Computed values

Formula  Symmetry  Case  Theory  Remark  Result
LaTl2P2S7  C2/m  neutral P vacancy (next to 4 S), 24-atom cell  DFT (r2SCAN)  doubtful  net spin magnetic moment per cell 0.333 μ_B; largest atomic spin magnetic moment 0.129 μ_B
FeIrO4  I4_1md  Mn atom occupying a Fe lattice site (Mn_Fe), on 1 of 4 sublattice sites  r2SCAN+rVV10  -  D(E) averaged from about 0.4 eV below to about 0.4 eV above EF 0.413 states/eV per atom; spin polarisation in the vicinity of the Fermi level 4.72 %; largest atomic spin magnetic moment 3.895 μ_B